Simulation summary

Crystal, System, Method, Remark, Result
"fluorinated anatase TiO₂(101), with 5.2 terminal F and 5.2 bridging F per nm²", "surface Ti atom (bonded to 2 F and 4 O, and to O of the adsorbate; 1.5 Å below the adsorbate-free surface's top heavy atom) beside intact adsorbed EtOH, coverage = 0.86/nm2", r²SCAN on r²SCAN+rVV10 geometries, "less sure, as electrons probably drifted into a level that the hole pulls down", "QTAIM charge of Ti in the presence of the core hole, including the hole's charge 2.17 e"
bare GaAs (110) substrate, "O atom (bonded to C and Si; one of 2 alike) of intact adsorbed Si(OEt)4, coverage = 0.74/nm2", r²SCAN ΔSCF on r²SCAN+rVV10 geometries, not checked against measurements, binding-energy shift ΔEb of the O 1s photoelectron line from that of O bound to C and Si in gaseous tetraethyl orthosilicate (TEOS) 0.30 eV; initial-state part of the O 1s shift (relative to O bonded to C and Si in gaseous Si(OEt)4) 1.64 eV; final-state (screening) part of the O 1s shift (relative to O bonded to C and Si in gaseous Si(OEt)4) -1.34 eV
OH-terminated Si(111) (one OH per surface Si atom), "band of the bend of OH bonded to Si (5 modes per cell) at the reacting site before the step O-H* + MoO2Cl2 → O-MoO2Cl* + HCl, in-plane cell area of 1.2 nm²", rev-vdW-DF2, not checked against measurements; an idealized termination, per-cell infrared absorption intensity for light polarized normal to the surface 140 km/mol
P diffusion away from the bulk at the Si-terminated Mo₃Si(110) surface, "P_sub → P_ads at 1.5 atoms nm⁻², minimum-energy sites, subsurface site taken within the first 2.15 Å", rev-vdW-DF2, "not checked against measurements; a host atom moved far off its site; metastable, as a structure with a displaced host atom lies lower; the saddle leads to a state with a displaced host atom; not the effective barrier, as the route passes a lower minimum that would trap the atom", "energy of the saddle point relative to the starting site, without zero-point energy 0.08 eV"
wurtzite AlN, "Cr replacing Al (Cr(Al)), charge -2, spin 5/2, about C3v symmetry, nucleus: Al with 4 N at 1.82 to 1.92 Å, 3.0 Å from the atom with the most spin, mean of 3 alike", r²SCAN on HSE06 geometries, -, quadrupole coupling constant CQ(²⁷Al) -6.32 MHz; N↑ − N↓ in the atom's Voronoi cell 0.026 electrons
reaction Rh(EtCp)(cod)* → Rh(cod)* + (EtCp)* on Rh(111) precovered with 10.2 H per nm², "1.57 nm² cell, cod: 1,5-cyclooctadiene", harmonic transition-state theory on optB88-vdW//rev-vdW-DF2, "the same calculation in rev-vdW-DF2 missed its lab check on clean surfaces' barriers; the path may rise further; only an estimate, as no saddle converged; may be too fast, as any rise to the separated fragments isn't counted", base-10 logarithm of the forward reaction rate constant in s⁻¹ at 200 °C 7.0; base-10 logarithm of the forward reaction rate constant in s⁻¹ at 300 °C 7.9; base-10 logarithm of the forward reaction rate constant in s⁻¹ at 400 °C 8.5
rutile GeO₂ (P42/mnm) containing 7.5×10²⁰ cm⁻³ substitutional Cl on O sites (1.04% site fraction), "neutral dopants on a regular lattice, r2SCAN cell of the dopant-free crystal", DFT-r2SCAN, not checked against measurements, "SOC-induced change in EF − E_CBM (undoped host, rigid-band approximation, same electron concentration) 0.000 eV"
initially adsorbate-free Cu(111) slab with S added at an areal density of 13.7 nm⁻², "recoil ejection of S from the surface, 0.66 nm² slab at 0 K, outermost S with 4 bonds to substrate Cu, launched at 7.492 eV along the outward normal, single run", r²SCAN molecular dynamics, -, pull-back force on S at 127.1 fs 0.21 eV/Å
amorphous In-Ga-Zn-O (In:Ga:Zn = 1:2:1), "Zn atom (bonded to 4 O; 3.94 Å from the defect) at an O vacancy holding one H (charge +1; as H on metal; the missing O was bonded to 2 In and 1 Ga; nearest metals Ga at 1.9 Å, In at 2.3 Å, In at 2.3 Å, Zn at 3.0 Å and In at 3.7 Å)", LAK on r²SCAN geometries, such values missed their lab check; a learned potential made the glass, nuclear quadrupole coupling constant C_Q of ⁶⁷Zn 13.6 MHz
Ru(0001) (clean), "band of the W-F stretch of F bonded to Ru and W (mixed with the skeletal bend at W bonded to five F and three Ru; the lower in wavenumber of 2 such; one mode per cell) at the reacting site before the step WF5* → WF4* + F* (earlier: WF6 dissociates at its bond to F), in-plane cell area of 1.0 nm²", rev-vdW-DF2, -, mean length of the bonds involved in the stretch 2.040 angstrom
(101) face of α-cristobalite (SiO₂) bearing 4.9 single silanols (≡Si–OH) per square nanometre, "reaction O-H* + TiCp(OMe)3 → O-Ti(C5H5)(OMe)2* + MeOH (first ligand exchange), in-plane supercell area of 1.63 nm²", HSE06-D3(BJ)//r²SCAN+rVV10, -, "lowest unoccupied eigenvalue of the final-state slab (E_vac = 0, any gas-phase product removed) -1.77 eV"
As₂Se₃ in the amorphous state, "reaction Se-Se + H2O → Se-OH + H-Se of one molecule with one Se-Se bond, at the bond giving the lowest saddle point located", r²SCAN on r²SCAN+rVV10 geometries, "barely checked against measurements; a learned potential made the glass; probably about 0.2 eV too low, to judge by coupled cluster on molecules", ΔE‡ relative to the molecule's lowest minimum beside the bond 1.37 eV